CuSn3Y (space group Pbcm) by r2SCAN => states at Fermi level with spin-orbit coupling 0.44 per eV per atom
CY2Zn (space group P63/mmc) by r2SCAN => net moment 0.0 μB per atom
fluorite-type niobium dihydride by r2SCAN => states at the Fermi level 0.31 per eV per atom
NaAgGaCl5 (space group C2/c) by r²SCAN+rVV10 => volume 26 Å³ per atom
BiInO3 (bismuth indate) (space group Pnma) by r2SCAN => electron density of states mass 1.1 m_e, effective density of conduction states at 300 K 2.9e+19 per cm³, distance to the next conduction band 0.68 eV, hole mass 3.4 m_e, hole density of states mass 5.5 m_e, effective density of valence states at 300 K 3.2e+20 per cm³
F8In2MoRb (space group C2/m) by HSE06 => calculated least direct gap 2.53 eV
NbPt3Rh (space group Cmcm) by r2SCAN => absorption of a small sphere in water (400 to 700 nm) 7.7 μm²/μm³, absorption of a small sphere in water (700 to 1350 nm) 3.3 μm²/μm³
CaF6Sr2 (space group Immm) by r2SCAN => bulk over shear modulus 2.14, longitudinal sound speed 5.66 km/s, transverse sound speed 3.04 km/s, mean sound speed 3.39 km/s, Debye temperature 407 K, minimum lattice thermal conductivity 1.1 W/(m K)
Rb3InBi2 (space group Ibam) by r²SCAN+rVV10 => distance to the next valence band 0.01 eV
Hf2N3Na (space group Cmcm) by r2SCAN => energy above hull 100 meV/atom, cohesive energy 6.26 eV/atom, density 8.07 g/cm³, formation energy with spin-orbit coupling -1.562 eV/atom
AlCu2Pd4 (space group P1) by r2SCAN => states at the Fermi level per eV per atom of its element (Pd 4d) 0.28, states at the Fermi level per eV per atom of its element (Cu 3d) 0.10, states at the Fermi level per eV per atom of its element (Al 3p) 0.30
Eu4O19Os6 (space group I23) by r2SCAN => net moment 0.0 μB per atom